* D019 AlTi₃: r2SCAN meta-GGA logarithmic mean energy of the phonons that couple in r2SCAN 22.8 meV, product of λ and the phonons' mean square energy in r2SCAN 144 meV²